DFT results

Compound; Symmetry; Case; Theory; Result
cubic columbium carbide; -; -; DFT-PBEsol; "D(E) averaged from about 0.2 eV below to about 0.2 eV above EF 0.362 states/eV per atom; average vF 8.191 10⁵ m/s"
Fe2PtNi; Pmmm; -; PW91; "D(E) averaged from about 0.2 eV below to about 0.2 eV above EF 0.601 states/eV per atom; average vF 4.361 10⁵ m/s; electron spin polarization in an energy window around EF -48.77 %; max. atomic spin moment ms 2.750 μB"
InNi₃; Pmmm; -; DFT-PBEsol; "D(E) averaged from about 0.2 eV below to about 0.2 eV above EF 1.061 states/eV per atom; average vF 2.296 10⁵ m/s; electron spin polarization in an energy window around EF -34.63 %; max. atomic spin moment ms 0.310 μB"
Zr3W3Sb2; R32; -; DFT (LDA); D(E) averaged from about 0.2 eV below to about 0.2 eV above EF 0.476 states/eV per atom
GeNbSiTa; Pmm2; at 6 GPa; DFT-PBE; D(E) averaged from about 0.2 eV below to about 0.2 eV above EF 0.359 states/eV per atom
titanium(II) oxide; P6₃/mmc; -; DFT (LDA); "D(E) averaged from about 0.2 eV below to about 0.2 eV above EF 0.200 states/eV per atom; average vF 2.101 10⁵ m/s; relative energy E_rel (reference: C2/m structure) 44.92 meV atom⁻¹"
Si2C3; R3m; at 1.5 GPa; GFN1-xTB (tight binding); D(E) averaged from about 0.2 eV below to about 0.2 eV above EF 0.173 states/eV per atom
β-PdZn; P4/mmm; -; DFT (LDA); "D(E) averaged from about 0.2 eV below to about 0.2 eV above EF 0.199 states/eV per atom; average vF 11.53 10⁵ m/s"